crystal	symmetry	system	theory	remark	result
Cr$_{2}$SbTe(11-20)	No. 187	4.0 Å thick film	DFT-LDA	doubtful: it includes the strain energy of another functional's geometry	surface energy σ 0.76 J/m^2
CaZrO3	P3m1	(11-20) surface, 5.3 Å film	MACE-MPA-0 (machine-learned potential)	-	surface energy σ 1.00 J/m^2
Sn2GeC3N8	Pm	-	DFT (PBE)	-	ΔE$_{f}$ 0.77 eV/atom
CsCl-type TaW(110)	-	9.2 Å thick film	r2SCAN meta-GGA	-	E$_{vac}$ − E$_{F}$ 4.83 eV